Calculated properties

HfO2: monoclinic HfO2 with 2 C and 2 F added, and 2 O removed, structure cd0741 was studied in r²SCAN, where its E$_{rel}$ (start = 0) equals -1.12 eV.

Within PBEsol, Si: the Si(001) surface with 1 B, 2 Cl and 1 H added, structure 706150 is found to have an E$_{rel}$ (start = 0) of -0.60 eV.

Within PBEsol, Al2O3: the α-Al2O3(0001) surface with 1 C, 1 F, 1 O and 1 H added, structure b06a5a is found to have an E$_{rel}$ (start = 0) of -0.23 eV.

SiC: 4H-SiC with 1 C, 2 N and 1 P added, and 3 Si removed, structure 627e10 was studied in PBEsol, where its E$_{rel}$ (start = 0) equals -12.39 eV.

Cu: the Cu(111) surface with 3 O added, structure 5217e0 was studied in PBEsol, where its E$_{rel}$ (start = 0) equals -2.06 eV.

GaN: GaN with 1 C, 1 Mg and 1 H added, and 1 Ga and 1 N removed, in charge state −1, structure 608eb4 was studied in PBEsol, where its E$_{rel}$ (start = 0) equals -0.57 eV.

Within PBEsol, AlN: AlN with 3 H added, in charge state +1, structure a70455 is found to have an E$_{rel}$ (start = 0) of -0.17 eV.

SiO2: α-quartz with 2 C, 1 O and 2 H added, structure be7a29 was studied in PBEsol, where its E$_{rel}$ (start = 0) equals -8.25 eV.

MgO: MgO with 1 B and 2 H added, and 1 Mg removed, in charge state +1, structure 260bcf was studied in PBEsol, where its E$_{rel}$ (start = 0) equals -3.44 eV.

In2O3: In2O3 with 4 F added and 1 O removed, in charge state −1, structure 1c3090 was studied in r²SCAN, where its E$_{rel}$ (start = 0) equals 0.04 eV.

Ge: the Ge(001) surface with 3 O and 1 P added, structure 981a0e was studied in r²SCAN, where its E$_{rel}$ (start = 0) equals -0.70 eV.

Within r²SCAN, TiN: the TiN(001) surface with 1 Cl, 1 O and 1 H added, and 1 Ti removed, structure cb89a4 is found to have an E$_{rel}$ (start = 0) of -1.14 eV.